Calculated properties

Crystal; Symmetry; System; experiment; Method; Result
strontium tantalum niobium oxide (SrTa2Nb2O6); P4/mmm, no. 123; -; -; DFT (r2SCAN); total magnetic moment per atom 0.0 μB/atom
wurtzite BeTe; -; temperature: 300; -; DFT (r2SCAN); κL along c at room temperature (r2SCAN-BTE) 58.14 W/(m·K)
NbTeS4; P2_1/c, no. 14; -; -; DFT (r2SCAN); total magnetic moment per atom 0.0 μB/atom
AlWO4; C2/m; temperature: 300, grain: 50; -; Boltzmann equation in PET-MAD, on a structure that the potential relaxed and DFT didn't; "directionally averaged lattice contribution to the thermal conductivity at room temperature (MLFF + BTE) 30.41 W/(m·K); lattice contribution to the thermal conductivity at room temperature, maximum over all directions (Boltzmann transport, machine-learnt potential) 42.56 W/(m·K); lattice contribution to the thermal conductivity at room temperature, minimized over direction (Boltzmann equation, ML interatomic potential) 18.68 W/(m·K); ratio of κL along the most conductive direction to that along the least conductive at room temperature (Boltzmann transport, ML interatomic potential) 2.28; κL,avg (300 K, isotopically pure, BTE, MLIP) 30.71 W/(m·K); average phonon broadening relative to mode frequency at room temperature from the BTE with a machine-learning force field 0.89 %"
Sr3Ga2Ge4; P31m; -; -; r2SCAN with the coupling to phonons; electronic heat capacity coefficient γel (r2SCAN functional) 12.55 mJ/(mol K²)
lanthanum magnesium antimonide (LaMgSb2); Pbcm, no. 57; (100) slab; -; r2SCAN+rVV10; surface energy γ 0.9 J/m²
silver copper scandium selenide (AgCu2Sc3Se6); P31m, no. 157; temperature: 900, bands: hse06, carriers: electrons, doping: 19; -; phonons at Γ and the response to a field (r2SCAN); "AMSET input static dielectric constant ε0 21.0; effective polar optical phonon energy 29 meV"
lithium tungsten oxide (Li2WO4); C2/m, no. 12; -; Li2WO4 (R-3): formation enthalpy -1603 kJ/mol; r2SCANh; enthalpy of formation -2.3 eV/atom